Calculated properties

Li8SeO3 (Pm-3m) | PET-OMAD-S+D3(BJ) (machine-learned potential) (remark: doubtful: the cell and its end members may not have kept one structure) | energy of mixing from Li2O and Li2Se in the Fm-3m structure: 173.4 meV/atom